First-principles data

DFT-PBEsol gives Sr₂TiO₄:Ba (Ruddlesden-Popper structure, 2 Ba in place of Sr per 4 f.u.) (lowest arrangement found, stress-free, space group Pmma, the ideal Ruddlesden-Popper cell's axes a ≤ b, single domain at 0 K and fixed strain) (remark: the same calculation in r2SCAN+rVV10 missed its lab check) a lowest principal static permittivity of 21.4, a middle principal static permittivity of 135 and a highest principal static permittivity of 149.
DFT (LDA) gives rutile TiO2 with 1 Si for Ti in 8 formula units ((110) film clamped to the lattice of RuO2, space group P1, the ideal rutile cell's axes a ≤ b, single domain at 0 K and fixed strain) (remark: the same calculation in r2SCAN+rVV10 missed its lab check; a very soft mode makes the permittivity uncertain normal to the film; for one orientation of the dopants; the cell is polar, so this may be a frozen ferroelectric's response; undoped rutile TiO2 comes out much too soft) a lowest principal static permittivity of 95.5, a middle principal static permittivity of 171 and a highest principal static permittivity of 255.
r2SCAN+rVV10 with PBEsol's Born charges and ε∞ gives anatase TiO2 with 1 Sr for Ti and 2 interstitial H in 8 formula units (lowest arrangement found, stress-free, space group P2, the ideal anatase cell's axes a ≤ b, single domain at 0 K and fixed strain) (remark: this method missed its lab check) a lowest principal static permittivity of 23.7, a middle principal static permittivity of 33.0 and a highest principal static permittivity of 37.3.
r2SCAN+rVV10 with PBEsol's Born charges and ε∞ gives rutile-type TiO₂ with 2 substitutional Y on the Ti sublattice and 1 vacancy on the O sublattice per 12-formula-unit cell (minimum-energy configuration among those tried, relaxed to σ = 0, SG P1, ideal rutile axes a ≤ b, one domain, 0 K, constant strain) (remark: this method missed its lab check; the rutile cell can't hold a distortion that may lower it; functionals disagree on whether it's polar; the soft mode is very sensitive to the pseudopotentials; the cell is polar, so this may be a frozen ferroelectric's response; undoped rutile TiO2 comes out much too soft) a lowest principal static permittivity of 21.8, a middle principal static permittivity of 48.7 and a highest principal static permittivity of 66.8.
DFT-PBEsol gives the rutile polymorph of TiO₂ ((111) film strained 25% of the way to the lattice of RhO2, space group Imma, the ideal rutile cell's axes a ≤ b, single domain at 0 K and fixed strain) (remark: the same calculation in r2SCAN+rVV10 missed its lab check; its symmetry isn't settled; undoped rutile TiO2 comes out much too soft) a lowest principal static permittivity of 208, a middle principal static permittivity of 245 and a highest principal static permittivity of 660.
r2SCAN+rVV10 with PBEsol's Born charges and ε∞ predicts that SrSnO₃ perovskite (monodomain epitaxial (111) film, misfit strain -2%, P21/c symmetry, a ≤ b ≤ c in pseudocubic notation, at 0 K and constant strain) (remark: not checked against measurements) has a lowest principal static permittivity of 13.5, a middle principal static permittivity of 14.4 and a highest principal static permittivity of 15.9.
DFT-PBEsol gives the rutile polymorph of TiO₂ ((101) film at +2% biaxial strain, space group P1, the ideal rutile cell's axes, single domain at 0 K and fixed strain) (remark: the same calculation in r2SCAN+rVV10 missed its lab check; undoped rutile TiO2 comes out much too soft) a lowest principal static permittivity of 132, a middle principal static permittivity of 157 and a highest principal static permittivity of 500.
DFT-PBEsol gives perovskite SrTiO₃ with 1 Bi and 1 Li both substituting for Sr per 4 formula units (most stable configuration found, fully relaxed, Pm symmetry, pseudocubic a ≤ b ≤ c, clamped single-domain values at 0 K) (remark: the same calculation in r2SCAN+rVV10 missed its lab check; the cell is polar, so this may be a frozen ferroelectric's response; omits the quantum motion that keeps real SrTiO3 non-polar) a lowest principal static permittivity of 29.1, a middle principal static permittivity of 88.3 and a highest principal static permittivity of 93.0.
r2SCAN+rVV10 with PBEsol's Born charges and ε∞ predicts that a (001) superlattice of perovskite SrTiO3 and SrZrO3 (1 and 1 cation planes in turn, stress-free, space group Pc, pseudocubic axes a ≤ b, single domain at 0 K and fixed strain) (remark: this method missed its lab check; the cell is polar, so this may be a frozen ferroelectric's response; omits the quantum motion that keeps real SrTiO3 non-polar) has a lowest principal static permittivity of 37.5, a middle principal static permittivity of 53.6 and a highest principal static permittivity of 54.2.
DFT-PBEsol gives rutile TiO2 with 2 Al for Ti and 1 O vacancy in 16 formula units (lowest arrangement found, (110) film at -1% biaxial strain, space group Fmm2, the ideal rutile cell's axes a ≤ b, single domain at 0 K and fixed strain) (remark: the same calculation in r2SCAN+rVV10 missed its lab check; the rutile cell can't hold a distortion that may lower it; functionals disagree on how polar it is; for one orientation of the dopants; the cell is polar, so this may be a frozen ferroelectric's response; undoped rutile TiO2 comes out much too soft) a lowest principal static permittivity of 48.5, a middle principal static permittivity of 80.6 and a highest principal static permittivity of 365.
DFT (LDA) gives perovskite SrHfO₃:Si (1 Si_Hf per 8 f.u.) (fully relaxed, space group R3̄, pseudocubic a ≤ b ≤ c, single-domain response at constant strain, 0 K) (remark: the same calculation in r2SCAN+rVV10 missed its lab check) a lowest principal static permittivity of 28.5, a middle principal static permittivity of 28.5 and a highest principal static permittivity of 51.8.
r2SCAN+rVV10 with PBEsol's Born charges and ε∞ gives anatase TiO2 with 2 V for Ti and 2 N for O in 8 formula units (lowest arrangement found, stress-free, space group P21, the ideal anatase cell's axes a ≤ b, single domain at 0 K and fixed strain) (remark: this method missed its lab check; the cell is polar, so this may be a frozen ferroelectric's response) a lowest principal static permittivity of 26.3, a middle principal static permittivity of 44.6 and a highest principal static permittivity of 50.5.
r2SCAN+rVV10 with PBEsol's Born charges and ε∞ gives Ruddlesden-Popper-type Ca₄Zr₃O₁₀ (stress-free, space group P21/c, the ideal Ruddlesden-Popper cell's axes a ≤ b, single domain at 0 K and fixed strain) (remark: the Ruddlesden-Popper cell can't hold tilts that may lower it) a lowest principal static permittivity of 21.9, a middle principal static permittivity of 26.3 and a highest principal static permittivity of 27.1.
DFT (LDA) gives rutile TiO2 with 1 Sc for Ti and 1 F for O in 16 formula units (lowest arrangement found, stress-free, space group Cm, the ideal rutile cell's axes a ≤ b, single domain at 0 K and fixed strain) (remark: the same calculation in r2SCAN+rVV10 missed its lab check; functionals disagree on how polar it is; the cell is polar, so this may be a frozen ferroelectric's response; undoped rutile TiO2 comes out much too soft) a lowest principal static permittivity of 172, a middle principal static permittivity of 218 and a highest principal static permittivity of 362.
r2SCAN+rVV10 with PBEsol's Born charges and ε∞ gives perovskite SrTiO₃ with 1 La and 1 Li both substituting for Sr per 4 formula units (most stable arrangement identified, unstressed, Cm (No. 8), pseudo-cubic frame a ≤ b ≤ c, mechanically clamped monodomain at 0 K) (remark: this method missed its lab check; the cell is polar, so this may be a frozen ferroelectric's response; omits the quantum motion that keeps real SrTiO3 non-polar) a lowest principal static permittivity of 33.9, a middle principal static permittivity of 57.1 and a highest principal static permittivity of 80.2.
DFT (LDA) gives rutile-type TiO₂ with 1 substitutional Zn on the Ti sublattice and 1 vacancy on the O sublattice per 16-formula-unit cell (minimum-energy arrangement among those tried, cell and ions relaxed to zero stress, Cm, a ≤ b along the undistorted rutile axes, single-domain state, fixed cell, 0 K) (remark: the same calculation in r2SCAN+rVV10 missed its lab check; the cell is polar, so this may be a frozen ferroelectric's response; undoped rutile TiO2 comes out much too soft) a lowest principal static permittivity of 99.4, a middle principal static permittivity of 166 and a highest principal static permittivity of 276.